First-principles data

## wurtzite ZnO, N interstitial (N_{i}), spin-1/2 center with charge 0, near-Cs symmetry
DFT-HSE06 results
total net spin on nitrogen atoms: 0.75 electrons
total net spin on oxygen atoms: 0.21 electrons
total net spin on zinc atoms: 0.04 electrons

## Ir_Si defect 2.6 Å beneath the Si-terminated MnP-type RhSi(011) surface, unit cell with b < a < c
BEEF-vdW on rescaled rev-vdW-DF2 geometries results
remark: the same calculation in rev-vdW-DF2 missed its lab check on pure metals
substitution energy of Ir for Si relative to bulk Ir and bulk Si: 3.21 eV
segregation energy relative to the equivalent site 4.2 Å below the surface (negative if this site is favored): -0.33 eV

## the reaction SiH2Cl2* → SiHCl2* + H* on Si-terminated IrSi(011) (axes b < a < c) precovered with 10.2 F per nm², 1.57 nm² cell
optB88-vdW//rev-vdW-DF2 results
remark: the same calculation in rev-vdW-DF2 missed its lab check on clean surfaces' barriers; the layer has a lower arrangement that the search missed; the surface itself rearranges; counts from the reactant's rearranged layer; the search may have missed a lower arrangement of the layer; may include a further rebuilding of the surface
transition-state energy referenced to the vapour-phase reactant: 0.33 eV

## bare CoSi2(111), ending in a Si-Co-Si trilayer, surface Co atom (bonded to 7 Si, and to N of the adsorbate; 0.4 Å below the adsorbate-free surface's top heavy atom) beside intact adsorbed benzotriazole, coverage 0.91 per nm²
RPBE ΔSCF on r2SCAN+rVV10 geometries results
remark: its lab check passed, but had no case like this
Co 2p3/2 CLS relative to the substrate component: 0.05 eV

## gas-phase ligand exchange between BH2CH3 and SiH4 to form BH3 and SiH3CH3
CCSD(T)//ωB97X-D3(BJ) results
remark: not checked against measurements
ΔH_r(T = 298 K): 13.0 kJ/mol

## reaction Al(C2H5)3* → Al(C2H5)2* + C2H5* on Al-terminated γ-TiAl(110) precovered with 17.5 Al per nm², surface cell area 1.37 nm²
optB88-vdW//rev-vdW-DF2 results
remark: the same calculation in rev-vdW-DF2 missed its lab check on clean surfaces' barriers; no saddle was found on the path
E_max(proposed path) − E(adsorbed reactant): 0.08 eV
energy of the highest point on the proposed path relative to the gas-phase reactant: -1.09 eV
E_top − E_top(clean surface) for the proposed reaction path, both vs. gas phase: 0.02 eV

## CH3C(CH2)CH3/NiAl(100) (Al-terminated)
detailed balance with unit sticking on optB88-vdW//rev-vdW-DF2 results
remark: the same calculation in rev-vdW-DF2 missed its lab check on binding energies
log10 k_des (s⁻¹) at 200 °C: -0.1
log10 k_des (s⁻¹) at 300 °C: 2.9
log10 k_des (s⁻¹) at 400 °C: 5.0

## wurtzite-type GaN with calcium substituted on 16.7% and silicon on 16.7% of the cation sites, (0001)-oriented film at 0% epitaxial strain, biaxial, one Ga32Ca8Si8N48 special quasirandom structure, uniform switching through the hexagonal layered (h-BN-type) phase
r2SCAN+rVV10 results
volume per cation site at the transition state: 23.06 Å³
c/a ratio at the transition state: 1.576
theoretical E_gap (at the transition state): 1.62 eV

## cristobalite-like GeSe2 (I-42d), Sn on Se's site
DD-RSH-CAM results
remark: a charge may not be stable
E(4+/2+) - E_VBM: 0.13 eV
E_CBM - E(4+/2+): 2.72 eV

## Si–Si bond cleavage in the silicon cluster model Si(SiH3)2F-SiH3 by HF and H3O⁺ in aqueous solution, extra explicit H2O: 3, etchant: 1 mol/L, preassociated, mechanism: associative
LC-ωPBE-D3(BJ)/SMD//B3LYP-D4 results
remark: this method missed its lab check; in ωB97M-V/SMD it lies below a neighboring minimum, so is no barrier from that side
free energy of activation from the separated reactants to the first transition state at 25 °C (Si–F bond formation with 2 hydrogen transfers): 56.7 kJ/mol

## amorphous Al2O3 surface with an OH density of 7.2 nm⁻², reaction O-H* + ZnEt2 → O-ZnEt* + C2H6 (first ligand exchange), 1.11 nm² surface cell
ωB97M-V//r2SCAN+rVV10 results
remark: r2SCAN+rVV10 missed its lab check on barriers; one patch of a glass that a learned potential made
forward reaction barrier from the adsorbed state: 0.55 eV
energy of the transition state above the separated reactants: -0.58 eV
energy barrier of the reverse surface reaction, from adsorbed products: 1.79 eV
overall kinetic barrier for reaction and desorption (largest cumulative climb between any state and a later one): 0.55 eV

## breaking of the Si–P bond of cluster SiF3–PH2 (model of phosphorus-doped Si) by HF2⁻ ions in water, 3 additional explicit water molecules, 1 M etchant, associative mechanism
LC-ωPBE-D3(BJ)/SMD//B3LYP-D4 results
remark: this method missed its lab check
ΔG(separated reactants → reactant complex) at 25 °C: 34.6 kJ/mol
free energy of intermediate 1 (adduct) at 25 °C with respect to the separated reactants: -12.7 kJ/mol
G_rel of the second TS (H transfer and Si–F bond formation, 25 °C, zero at the isolated reactants): 11.1 kJ/mol
Gibbs free energy of the second intermediate (adduct) relative to the separated reactants at 25 °C: -8.1 kJ/mol
ΔG(separated reactants → TS3) at 25 °C with 2 H transfers in TS3: -4.8 kJ/mol
Gibbs energy of the third reaction intermediate (adduct) minus the summed Gibbs energies of the individual reactants at 25 °C: -94.8 kJ/mol

## SiH3(NMe2) adsorbed on zinc-blende ZnS(110), with one H2S for each top Zn, a third of them split into SH and H, coverage 0.82 × 10¹⁴ cm⁻², molecular state
rev-vdW-DF2//r2SCAN+rVV10 results
remark: not checked against measurements; the surface is metastable, as it has a lower form; at best metastable, as a reacted form is lower in r2SCAN+rVV10
E_ads (negative for stable adsorption): -0.51 eV

## amorphous In-Ga-Zn-O (In:Ga:Zn = 3:1:1), In atom (bonded to 6 O at 2.05 to 2.34 Å), defect-free, melt-quenched sample 7
r2SCAN with semicore states results
remark: such values missed their lab check, which had only other elements; a learned potential made the glass
quadrupole coupling constant C_Q of ¹¹⁵In: -321 MHz

## amorphous Si2N2O surface with 1.7 NH2/nm², 3.4 OH/nm² and 3.4 NH/nm², etch step (*O)Si(OH)3 + H2O(g) + H2O(g) → *OH + H2O(g) + Si(OH)4(g) (H2O breaking the last Si-O back bond, with a second H2O as the proton's relay; once the site has reacted with 2 H2O), at the silicon atom originally bound to oxygen at 1.62, 1.62, 1.63 and 1.63 Å, with the 1.62 Å bond being cleaved, 1.18 nm² slab model
HSE06-D3(BJ)//r2SCAN+rVV10 results
remark: not checked against measurements; one patch of a glass that a learned potential made; one site of one small amorphous model; the surface is metastable, as it has a lower form
co-adsorption energy of the two reactant molecules (negative if bound): -1.14 eV

## GaAl7N8 (Cm), Gd on Al's site, an ordered alloy, on the 2a site with 4 N neighbours at a mean 1.90 Å
DFT-HSE06 results
zero-phonon line for electron capture in charge state +1: 5.01 eV
relaxation energy for electron capture in charge state +1: 0.72 eV
average phonon energy for electron capture in charge state +1: 67 meV
lower limit on the Huang–Rhys factor for electron capture by a center of charge +1: 10.7
classical barrier for electron capture by multiphonon emission at a center of charge +1: 6.38 eV
emission peak energy for radiative electron capture in charge state +1: 4.29 eV

## wurtzite AlN (P63mc), Ca on Al's site next to Zn on Al's site, charge -1, spin 1/2, about Cs symmetry, nucleus: Ca with 5 N at 2.18 to 2.89 Å, part of the defect, 2.19 Å from the atom with the most spin
DD-PBE0 on HSE06 geometries results
⁴³Ca quadrupolar coupling constant C_Q: -2.57 MHz
Voronoi spin population of the atom: 0.043 electrons

## amorphous In-Ga-Zn-O (In:Ga:Zn = 1:2:1), O atom (neighbours Ga at 1.86 Å (which has 5 O), Ga at 1.90 Å (4 O), Zn at 2.03 Å (5 O); 2.73 Å from the defect) at interstitial H (charge -1; as H on metal; nearest metals Ga at 1.6 Å, Ga at 1.8 Å, Ga at 2.8 Å, In at 3.0 Å and Ga at 3.2 Å)
LAK on r2SCAN geometries results
remark: such values missed their lab check; a learned potential made the glass; usually not the lowest form at this charge
oxygen-17 quadrupolar coupling C_Q: 4.25 MHz
η (EFG): 0.21

## WO3 (No. 14), Ru interstitial (Ru_{i})
DFT-r2SCAN results
distance between Ru and its nearest neighbor O in the +6 charge state: 1.80 Å
distance between Ru and its nearest neighbor O in the +5 charge state: 1.95 Å
distance between Ru and its nearest neighbor O in the +4 charge state: 1.96 Å
distance between Ru and its nearest neighbor O in the +3 charge state: 2.00 Å
distance between Ru and its nearest neighbor O in the +2 charge state: 2.05 Å

## C-for-O substitution with H introduced near the bixbyite In2O3(001)/amorphous Al2O3 heterointerface, 6.2 Å inside the bixbyite In2O3 layer, measured from interface 1
DFT-HSE06 results
remark: one site in one model; the passivant doesn't stay bonded at the defect; includes a wider rearrangement of the stack; an unsure charge correction; its depth differs with its charge; this method missed its lab check
ε(+7/+5) − E_VBM of bixbyite In2O3: 2.02 eV
ε(+5/+3) − E_VBM of bixbyite In2O3: 2.11 eV

## CoAl (No. 221), pulled along [100] under a steady isostatic pressure of 4 GPa, otherwise free to deform, stress and strain zeroed after pressurization
DFT-r2SCAN results
remark: run without spin, though a magnetic state lies lower at the highest stress
volumetric strain at a tensile strain of 15%: 5.3 %
volumetric strain at a tensile strain of 17.5%: 5.9 %
volumetric strain at a tensile strain of 20%: 6.5 %
volumetric strain at a tensile strain of 22.5%: 7.0 %
volumetric strain at a tensile strain of 25%: 7.8 %

## the aqueous cleavage of the Si-Br bond of Si(SiH3)3-Br (a cluster model of silicon after a halogen's etch) by acid hydrolysis with H3O⁺, 4 further explicit waters, etchant at 1 mol/L, associative path
ωB97M-V/C-PCM//B3LYP-D4 results
remark: this method missed its lab check; rough, as its top isn't a saddle; probably too high, as the hydronium must stay beside the bond
activation free energy at 25 °C (largest rise from the reactants or any earlier minimum): 64.9 kJ/mol
base-10 logarithm of the per-bond Eyring rate in s⁻¹ at 25 °C and an etchant concentration of 1 mol L⁻¹: 1.4

## amorphous In-Ga-Zn-O (In:Ga:Zn = 1:3:6), O atom (neighbours Zn at 1.91 Å (which has 4 O), In at 2.09 Å (5 O), In at 2.10 Å (5 O); 1.72 Å from the defect) at an O vacancy (charge +2; the missing O was bonded to 3 In and 1 Zn; nearest metals Zn at 2.4 Å, In at 2.4 Å, In at 2.5 Å, In at 2.7 Å and In at 2.9 Å), 1 eV broadening, energies calibrated against the measured ZnO peak
r2SCAN with half a core hole results
remark: such values missed their lab check; a learned potential made the glass; includes a lasting rearrangement of the glass
oxygen K-edge photoabsorption onset (defined by σ reaching 0.25 Mb): 531.11 eV
O K-edge absorption centroid position in the 528–548 eV window: 538.59 eV
energy position of peak 1 of 3 in the O K-edge X-ray absorption near-edge structure: 533.6 eV
O K-edge absorption peak energy (2nd of 3 peaks): 538.6 eV
hν at O K-edge XAS peak 3 of 3: 540.9 eV

## c-Si, pair made of Pt on a lattice site and N on a lattice site (PtSi–NSi), total spin moment of 0 μB in the +1 charge state and 1 μB in the 0 charge state
DD-r2SCAN results
remark: one charge is never the lowest (negative U)
offset ΔQ of the potential energy curve minima for charge states +1 and 0: 1.45 amu^½ Å
largest shift in atomic position between the relaxed +1 and 0 charge states: 0.09 Å

## shorted Hf0.5Zr0.5O2-based FeCAP (Pca21 phase, (111) orientation) with Ir(111) electrodes, 6 cation planes thick, ordered alloy, fcc Ir strained to fit the film, abrupt single-domain model, polarization counted from cubic fluorite, polarized from bottom to top, with one O vacancy just above cation plane 1 from the bottom (by its place in the cubic fluorite), on a site that is fourfold in the bulk, one per 45 Å², neutral cell, planes counted from the interface that the polarization points away from
r2SCAN+rVV10 results
remark: not checked against measurements
layer-resolved out-of-plane cation–anion polar shift (cation layer 1): -0.17 Å
layer-resolved out-of-plane cation–anion polar shift (cation layer 2): 0.19 Å
layer-resolved out-of-plane cation–anion polar shift (cation layer 3): 0.18 Å
layer-resolved out-of-plane cation–anion polar shift (cation layer 4): 0.19 Å
layer-resolved out-of-plane cation–anion polar shift (cation layer 5): 0.18 Å
layer-resolved out-of-plane cation–anion polar shift (cation layer 6): 0.25 Å

## Ga-Zn-O in the amorphous phase (Ga:Zn at. ratio 2:1), Ga atom (with a share of the trapped electrons; neighbours O at 1.87, 1.95 and 2.01 Å; nearest metal Zn at 2.49 Å; 1.68 Å from the defect) at an O vacancy (charge 0; the missing O was bonded to 2 Ga and 1 Zn; nearest metals Zn at 1.6 Å, Ga at 1.7 Å, Ga at 2.4 Å, Ga at 3.1 Å and Ga at 3.2 Å)
r2SCAN ΔSCF results
remark: not checked against measurements; a learned potential made the glass
gallium 2p core-level binding energy minus its mean value in the film without defects: -0.58 eV

## ordered Hf0.5Zr0.5O2 (No. 7), pair made of a H interstitial and substitutional Ga on the Hf site (H_{i}–Ga_{Hf}), polar orthorhombic phase, Hf and Zr in alternate (001) planes, charge -1, spin 1/2, about C1 symmetry, nucleus: O with 1 Ga at 1.99 Å, 2 Zr at 2.17 to 2.21 Å and 1 Hf at 2.23 Å, 1.99 Å from the atom with the most spin
DD-PBE0 on HSE06 geometries results
remark: this charge is never the stable one
isotropic ¹⁷O HFCC: -70.2 MHz
anisotropic part b of the ¹⁷O hyperfine interaction (A∥ = a_iso + 2b): -8.80 MHz
Voronoi spin population of the atom: 0.062 electrons

## hydroxylated anatase TiO2(001) slab with 4.7 terminally bound OH per nm² of surface, surface O atom (bonded to H and 2 Ti; 1.3 Å below the adsorbate-free surface's top heavy atom) beside intact adsorbed SiCl4, adsorbate coverage of 0.78 per nm²
HSE06 ΔSCF on r2SCAN+rVV10 geometries results
remark: its lab check passed, but had no case like this; the real surface's full reconstruction is left out
O 1s core ionization energy (relative to the vacuum level of the surface with no adsorbate, calibrated using one experimental peak): 537.10 eV
O 1s CLS relative to the substrate component: 1.35 eV

## O diffusion along the metastable form of the coincidence interface of Mo(110) with two sheets of graphene, surface cell ratio 16:22, relative rotation 6.2°, residual graphene strain -0.1% / -2.6%
RPBE+D4 results
remark: the same calculation in r2SCAN missed its lab check; an idealized interface; its electronic state is unsure; its dispersion energy is unsure; some host atoms leave their sites in the lowest form; the clean interface may be only metastable
activation energy Q for diffusion parallel to [-111], incl. any defect formation: 1.58 eV
activation energy Q for diffusion parallel to [1-12], incl. any defect formation: 1.58 eV

## amorphous-phase Ga2O3, Ga atom (bonded to 4 O at 1.78 to 1.89 Å), defect-free, melt-quenched sample 5
r2SCAN with semicore states results
remark: such values missed their lab check; a learned potential made the glass
C_Q(⁷¹Ga): -24.1 MHz

## wurtzite GaN (P63mc), Li on Ga's site next to Mn on Ga's site, charge +1, spin 1/2, about Cs symmetry, nucleus: N with 3 Ga at 1.94 Å, 5.13 Å from the atom with the most spin
DFT-HSE06 results
remark: the ground state is unsure; may not be the lowest state of this charge; may be spin-contaminated
integrated p spin density inside the atomic PAW sphere: -0.518 electrons

## an O vacancy with added 2 F near the interface of amorphous HfO2 on amorphous SiO2, 0.8 Å into the amorphous SiO2 from interface 1
DFT-HSE06 results
remark: one site in one model; a nearby site is lower; a lower state of another sort isn't counted; not checked against measurements
E_b (positive = bound) vs. 2 isolated interstitial F atoms 4.8 Å into a-SiO2, E_F at the VBM of a-HfO2: 6.13 eV